{"compound": "tetragonal HfPt₂Si₂ (hafnium platinum silicide)", "space_group": "I4/mmm, no. 139", "system": "(100) slab, 5.9-Å-thick slab", "method": "PET-MAD-S 1.6 (machine-learned potential)", "surface energy σ [J m-2]": 1.45}
{"compound": "Pd2In", "space_group": "Pnma", "system": "(001) surface, 4.1 Å film", "method": "PET-OMAD-S (machine-learned potential)", "surface energy σ [J m-2]": 1.37}
{"compound": "LaPdNiGe2", "space_group": "P4/nmm", "system": "(100) surface, 6.3 Å film", "method": "PBEsol", "surface energy σ [J m-2]": 1.40}
{"compound": "(101) tetragonal BiAgOSe surface", "space_group": "P4/nmm, no. 129", "system": "7.3-Å-thick slab", "method": "HSEsol+SOC", "remark": "doubtful: it includes the strain energy of another functional's geometry", "surface energy σ [J m-2]": 0.58}
{"compound": "Sr2MgAu", "space_group": "P4/mmm", "system": "(110) surface, 16.1 Å film", "method": "LDA", "remark": "doubtful: it includes the strain energy of another functional's geometry", "surface energy σ [J m-2]": 0.60}
{"compound": "(11-20) rhombohedral intermetallic Au₂AgZn surface", "space_group": "R-3m, no. 166", "system": "13.1-Å-thick slab", "method": "HISS", "remark": "doubtful: it includes the strain energy of another functional's geometry", "surface energy σ [J m-2]": 0.96}
{"compound": "rhombohedral K₂Na₂HgAs₂ (potassium sodium mercury arsenide)", "space_group": "R-3m, no. 166", "system": "(11-20) slab, 13.3-Å-thick slab", "method": "WC", "remark": "doubtful: it includes the strain energy of another functional's geometry", "surface energy σ [J m-2]": 0.27}
{"compound": "(010) monoclinic NbTaAsP surface", "space_group": "Cm, no. 8", "system": "5.1-Å-thick slab", "method": "r2SCAN", "surface energy σ [J m-2]": 2.60}
{"compound": "monoclinic Sc₂AlNbO₇ (scandium aluminum niobium oxide)", "space_group": "Cm, no. 8", "system": "(010) slab, 4.4-Å-thick slab", "method": "r2SCAN", "surface energy σ [J m-2]": 1.44}
{"compound": "ZrTi2VN4", "space_group": "R-3m", "system": "(11-20) surface, 4.5 Å film", "method": "HSE06", "remark": "doubtful: it includes the strain energy of another functional's geometry", "surface energy σ [J m-2]": 2.69}
{"compound": "(001) monoclinic intermetallic Ti₃Rh₂Pt₂ surface", "space_group": "C2/m, no. 12", "system": "18.8-Å-thick slab", "method": "SG4", "surface energy σ [J m-2]": 2.36}
{"compound": "K2NiF4-type Ca2SiO4", "space_group": "I4/mmm", "system": "(001) surface, 11.6 Å film", "method": "HISS", "remark": "doubtful: it includes the strain energy of another functional's geometry", "surface energy σ [J m-2]": 0.85}